Calculated properties

At the rev-vdW-DF2 level, the conversion of 5 Ti(C6H6)2 and 9 SiH2I2 gas molecules into one formula unit of solid Ti5Si3 plus 10 C6H6, 6 SiHI3 and 6 H2 in the gas phase (remark: this method missed its lab check, putting depositions too far uphill) shows an electronic energy of reaction of -6.31 eV, a reaction free energy ΔG(T = 200 °C, pi = 1 bar for each gas) of -10.73 eV, a reaction free energy ΔG(T = 300 °C, pi = 1 bar for each gas) of -11.62 eV and a reaction free energy ΔG(T = 400 °C, pi = 1 bar for each gas) of -12.53 eV. According to r2SCAN+rVV10//rev-vdW-DF2, the reaction MoCl4(g) + 6 Si2Cl6(g) → MoSi2(s) + 10 SiCl4(g) (remark: this method missed its lab check, putting depositions too far uphill) has an electronic energy of reaction of -4.73 eV, a reaction free energy ΔG(T = 200 °C, pi = 1 bar for each gas) of -6.07 eV, a reaction free energy ΔG(T = 300 °C, pi = 1 bar for each gas) of -6.30 eV and a reaction free energy ΔG(T = 400 °C, pi = 1 bar for each gas) of -6.52 eV. According to RPBE//rev-vdW-DF2, the reaction MoO2(acac)2(g) + 6 SiH(CH3)3(g) → Mo(s) + 5 Si(CH3)3(OH)(g) + 3 CHCCCH(g) + SiO(g) + 7 H2(g) + CH4(g) (acac: acetylacetonate) (remark: this method missed its lab check, putting depositions too far uphill) has an electronic energy of reaction of 11.82 eV, a reaction free energy ΔG(T = 200 °C, pi = 1 bar for each gas) of 3.53 eV, a reaction free energy ΔG(T = 300 °C, pi = 1 bar for each gas) of 2.08 eV and a reaction free energy ΔG(T = 400 °C, pi = 1 bar for each gas) of 0.60 eV. At the RPBE//rev-vdW-DF2 level, the reaction Cu(hfac)(cod)(g) → Cu(s) + 41/4 C(s) + CO2(g) + 7/4 CH4(g) + 6 HF(g) (cod: 1,5-cyclooctadiene, hfac: hexafluoroacetylacetonate) (remark: this method missed its lab check, putting depositions too far uphill) shows an electronic energy of reaction of -5.75 eV, a reaction free energy ΔG(T = 200 °C, pi = 1 bar for each gas) of -11.29 eV, a reaction free energy ΔG(T = 300 °C, pi = 1 bar for each gas) of -12.34 eV and a reaction free energy ΔG(T = 400 °C, pi = 1 bar for each gas) of -13.39 eV. According to rev-vdW-DF2, the reaction Ir(acac)3(g) + 3/2 SiH4(g) → Ir(s) + 3/2 SiH3OC(CH3)(CHC(CH3)(O))(g) + 3 C2H4(g) + 3/2 CO2(g) (acac: acetylacetonate) (remark: this method missed its lab check, putting depositions too far uphill) has an electronic energy of reaction of 0.48 eV, a reaction free energy ΔG(T = 200 °C, pi = 1 bar for each gas) of -2.55 eV, a reaction free energy ΔG(T = 300 °C, pi = 1 bar for each gas) of -3.15 eV and a reaction free energy ΔG(T = 400 °C, pi = 1 bar for each gas) of -3.74 eV. At the r2SCAN+rVV10//rev-vdW-DF2 level, the reaction HfI4(g) + 1/2 Si2Cl6(g) + 7/2 H2(g) → HfSi(s) + 3 HCl(g) + 4 HI(g) (remark: this method missed its lab check, putting depositions too far uphill) shows an electronic energy of reaction of 5.82 eV, a reaction free energy ΔG(T = 200 °C, pi = 1 bar for each gas) of 4.32 eV, a reaction free energy ΔG(T = 300 °C, pi = 1 bar for each gas) of 4.03 eV and a reaction free energy ΔG(T = 400 °C, pi = 1 bar for each gas) of 3.74 eV. At the rev-vdW-DF2 level, the reaction Ru(hfac)2(CO)2(g) + Si2H6(g) → Ru(s) + 2 SiH3OC(CF3)(CHC(CF3)(O))(g) + 2 CO(g) (hfac: hexafluoroacetylacetonate) (remark: this method missed its lab check, putting depositions too far uphill) shows an electronic energy of reaction of 1.34 eV, a reaction free energy ΔG(T = 200 °C, pi = 1 bar for each gas) of -0.50 eV, a reaction free energy ΔG(T = 300 °C, pi = 1 bar for each gas) of -0.87 eV and a reaction free energy ΔG(T = 400 °C, pi = 1 bar for each gas) of -1.23 eV. At the RPBE//rev-vdW-DF2 level, the process that consumes Ni(CO)4(g) and 2 SiH3Cl(g) to deposit NiSi(s) and evolve SiH2Cl2(g), 4 CO(g) and 2 H2(g) (remark: this method missed its lab check, putting depositions too far uphill) shows an electronic energy of reaction of 1.66 eV, a reaction free energy ΔG(T = 200 °C, pi = 1 bar for each gas) of -0.97 eV, a reaction free energy ΔG(T = 300 °C, pi = 1 bar for each gas) of -1.47 eV and a reaction free energy ΔG(T = 400 °C, pi = 1 bar for each gas) of -1.96 eV. According to r2SCAN+rVV10//rev-vdW-DF2, the reaction Ni(EtCp)2(g) → Ni(s) + 2 cyclo[C(CHCH3)CHCHCHCH](g) + H2(g) (remark: this method missed its lab check, putting depositions too far uphill) has an electronic energy of reaction of 2.06 eV, a reaction free energy ΔG(T = 200 °C, pi = 1 bar for each gas) of 0.37 eV, a reaction free energy ΔG(T = 300 °C, pi = 1 bar for each gas) of 0.08 eV and a reaction free energy ΔG(T = 400 °C, pi = 1 bar for each gas) of -0.21 eV. At the RPBE//rev-vdW-DF2 level, the reaction 2 WOCl4(g) + 3 H2(g) → W(s) + WO2Cl2(g) + 6 HCl(g) (remark: this method missed its lab check, putting depositions too far uphill) shows an electronic energy of reaction of 1.45 eV, a reaction free energy ΔG(T = 200 °C, pi = 1 bar for each gas) of -0.07 eV, a reaction free energy ΔG(T = 300 °C, pi = 1 bar for each gas) of -0.38 eV and a reaction free energy ΔG(T = 400 °C, pi = 1 bar for each gas) of -0.69 eV. According to rev-vdW-DF2, the reaction 1/2 [ScBr3]2(g) + 15/2 SiH2I2(g) → ScSi(s) + 5 SiHI3(g) + 3/2 SiBr2(g) + 5 H2(g) (remark: this method missed its lab check, putting depositions too far uphill) has an electronic energy of reaction of 3.00 eV, a reaction free energy ΔG(T = 200 °C, pi = 1 bar for each gas) of 1.12 eV, a reaction free energy ΔG(T = 300 °C, pi = 1 bar for each gas) of 0.78 eV and a reaction free energy ΔG(T = 400 °C, pi = 1 bar for each gas) of 0.42 eV. According to rev-vdW-DF2, the reaction MoO2Br2(g) + 1/2 H2(g) + NH3(g) → MoN(s) + Br2(g) + 2 H2O(g) (remark: this method missed its lab check, putting depositions too far uphill) has an electronic energy of reaction of 1.22 eV, a reaction free energy ΔG(T = 200 °C, pi = 1 bar for each gas) of 1.06 eV, a reaction free energy ΔG(T = 300 °C, pi = 1 bar for each gas) of 1.02 eV and a reaction free energy ΔG(T = 400 °C, pi = 1 bar for each gas) of 0.98 eV.